Within r2SCAN molecular dynamics, the recoil ejection of Hf from the surface of initially bare amorphous HfO2, then modified (O replaced by 2 Br: 0.8 per nm²) (kick along the outward normal to the Hf atom, which has 5 Hf-O and 1 Hf-Br bonds to the surface and lies 1.65 Å below the highest atom, 1.19 nm² cell at 0 K) (remark: not checked against measurements; a learned potential made the glass) is found to have an outward kinetic energy left to the HfBrO2 once it has escaped (estimated after a recoil of 19.2 eV) of 0.56 eV, an outward kinetic energy left to the HfBrO2 once it has escaped (estimated after a recoil of 20.57 eV) of 3 eV and an outward kinetic energy left to the HfO2 once it has escaped (estimated after a recoil of 33.35 eV) of 13.42 eV.